DFT results

BiSmCuO4 (I4mm, No. 107), +1.6% uniaxial strain along [100] by PET-OMat-S (machine-learned potential) => strain-induced change in total energy 1.484 meV atom⁻¹, uniaxial stress (+ tensile, − compressive) 2.190 GPa
Sn3GeSi3 (Cm, No. 8), +0.75% shear strain between [001] and [010] by DFT-r2SCAN => strain-induced change in total energy 0.222 meV atom⁻¹, shear stress 0.362 GPa
β-germanium(IV) nitride (P6_3/m, No. 176), +1% uniaxial strain along [0001] by PET-MAD-S 1.6 (machine-learned potential) => strain-induced change in total energy 1.252 meV atom⁻¹, uniaxial stress (+ tensile, − compressive) 3.357 GPa
HfSSe, 2D form, +1% biaxial strain in its plane by DFT-PBEsol => strain-induced change in total energy 2.052 meV atom⁻¹, avg. in-plane σ2D (tension > 0) 0.901 N/m
ZrTi3O8 (Cm, No. 8), +2.4% biaxial strain in the (100) plane, other dimensions held by PET-OMat-S (machine-learned potential) => strain-induced change in total energy 15.93 meV atom⁻¹, mean in-plane normal stress in the tension-positive convention 7.650 GPa
In3Al2As2Sb3 (Imm2), -0.75% biaxial strain in the (001) plane by MACE-MPA-0 (machine-learned potential) => strain-induced change in total energy 0.609 meV atom⁻¹, mean in-plane normal stress in the tension-positive convention -0.425 GPa
TaW2Mo2 (Fmm2, No. 42), +2.25% shear strain between [001] and [100] by EAM (force field) => strain-induced change in total energy 3.089 meV atom⁻¹, shear stress 2.732 GPa
alpha-germanium monotelluride, -1% biaxial strain in the (0001) plane by DFT-PBE => strain-induced change in total energy 1.561 meV atom⁻¹, mean in-plane normal stress in the tension-positive convention -0.882 GPa